1T-platinum disulfide [P3̄m1], applied [11̄00]–[0001] shear of +3.38%
functional: PET-OMat-S+D3(BJ) (machine-learned potential)
remark: doubtful: it relaxed to a cell whose proportions differ from the given one's by over 8%
energy relative to the unstrained structure: 2.466 meV atom⁻¹
shear component of the stress tensor: 1.350 GPa

cubic AuFe₄Mo [F4̄3m], +2% biaxial strain in (001), no Poisson relaxation
functional: MACE-MPA-0 (machine-learned potential)
energy relative to the unstrained structure: 12.41 meV atom⁻¹
mean in-plane stress σ∥ (positive = tensile): 7.314 GPa

orthorhombic CdCsF₅Rb₂ [Immm], (100) biaxial strain, ε = -0.75%
functional: PET-OMat-S+D3(BJ) (machine-learned potential)
energy relative to the unstrained structure: 0.524 meV atom⁻¹
mean in-plane stress σ∥ (positive = tensile): -0.533 GPa

monoclinic potassium tetrachloroplumbate(II) (K₂PbCl₄) [C2/m], (001) biaxial strain, ε = +0.8%
functional: DFT-PBEsol
energy relative to the unstrained structure: 0.070 meV atom⁻¹
mean in-plane stress σ∥ (positive = tensile): 0.209 GPa

orthorhombic Fe₂Ni₅Pt [Cmmm], +1.5% biaxial strain in (001), no Poisson relaxation
functional: CHGNet 0.3.0 (machine-learned potential)
energy relative to the unstrained structure: 4.141 meV atom⁻¹
mean in-plane stress σ∥ (positive = tensile): 3.706 GPa

monoclinic InS₂Sb₃Te₄ [Pm], +2% biaxial strain in (001), no Poisson relaxation
functional: SevenNet-0+D3(BJ) (machine-learned potential)
energy relative to the unstrained structure: 5.361 meV atom⁻¹
mean in-plane stress σ∥ (positive = tensile): 1.465 GPa

orthorhombic CoCu₈Ti₇ [Pmm2], +1.5% axial strain in the [001] direction
functional: MACE-MPA-0 (machine-learned potential)
energy relative to the unstrained structure: 0.853 meV atom⁻¹
uniaxial stress (tension positive): 1.258 GPa

AlGaPbBr6 [R3], +1% uniaxial strain along [11-20], other dimensions held
functional: SevenNet-0+D3(BJ) (machine-learned potential)
energy relative to the unstrained structure: 0.210 meV atom⁻¹
uniaxial stress (tension positive): 0.196 GPa